Simulation summary

crystal & symmetry & method & result \\
\hline
Zn₅AuCo & P4/mmm, tetragonal & r2SCAN & volume 14.7 Å³/atom \\
GeSb & C2/m, monoclinic & r2SCAN+rVV10 & elastic constant (C46) 9.9 GPa \\
Pt₃K₂CsP₂ & R3̄m, rhombohedral & r2SCAN+rVV10 & permittivity at 633 nm (ε1) 1.3; permittivity at 633 nm (ε2) 7.5 \\
Ba₃Si₂B₆O₁₆ & P1̄, triclinic & GW (G₀W₀@r2SCAN) & calculated band gap 8.68 eV \\
C5H4NI & Fdd2 & r2SCAN+rVV10 & elastic constant (C44) 0.1 GPa; elastic constant (C55) 5.1 GPa; elastic constant (C66) 1.7 GPa \\
Sr₂CsAtO₆ & R3, rhombohedral & r2SCAN & electron density of states mass 1.0 m_e; effective density of conduction states at 300 K 2.7e+19 per cm³; distance to the next conduction band 3.90 eV; hole mass 9.0 m_e; hole density of states mass 7.4 m_e; effective density of valence states at 300 K 5.1e+20 per cm³ \\
ordered Mg₀.₅Zn₁.₅IrGe & P3m1, trigonal & r2SCAN & states at the Fermi level per eV per atom of its element (Ir 5d) 0.25; states at the Fermi level per eV per atom of its element (Zn 3d) 0.006; states at the Fermi level per eV per atom of its element (Ge 4s) 0.035; states at the Fermi level per eV per atom of its element (Ge 4p) 0.25 \\
K3Cu3Nb2Se8 & C2/c & r2SCAN+rVV10 & band centre from the valence band top (filled shells, Se 4p) -2.53 eV \\
Y2MnO4(AsO4) & I-4m2 & r2SCAN+U & electrons per atom (filled shells, Y 4d) 1.1; band centre from the valence band top (filled shells, Y 4d) -3.57 eV; electrons per atom (filled shells, Mn 3d) 4.8; band centre from the valence band top (filled shells, Mn 3d) -4.33 eV; electrons per atom (filled shells, As 4s) 0.5; band centre from the valence band top (filled shells, As 4s) -8.88 eV \\
PdNi₃ & Pmm2, orthorhombic & r2SCAN & volume 11.9 Å³/atom \\
ZnZrSb₂ & Amm2, orthorhombic & r2SCAN & interband ε2 (3 eV) 15; interband ε2 (5 eV) 9.9 \\
PtMg₃Ba & Pm3̄m, cubic & r2SCAN & field gradient Vzz (Ba) 0.00 ×10²¹ V/m²; field gradient Vzz (Mg) -3.87 ×10²¹ V/m²; field gradient's asymmetry (Mg) 0.00; quadrupole coupling size (Mg) 18.6 MHz; highest NQR line (Mg) 5.59 MHz; field gradient Vzz (Pt) 0.00 ×10²¹ V/m² \\
Mo₃W₂Ta₄ & P3̄m1, trigonal & r2SCAN & volume 16.6 Å³/atom \\
PrLiGe₂ & Pnma, orthorhombic & r2SCAN & colour CIELAB (L*) 73; colour CIELAB (a*) 1; colour CIELAB (b*) -1; colour CIELAB (C*) 1 \\
NpCaNaBr₆ & P3̄1c, trigonal & r2SCAN+rVV10 & hole mass (in the ab plane) 30 m_e \\
La6CoAg2 & P21/c & r2SCAN & electrons per atom (filled shells, Ag 4d) 9.7; band centre from the Fermi level (filled shells, Ag 4d) -5.17 eV \\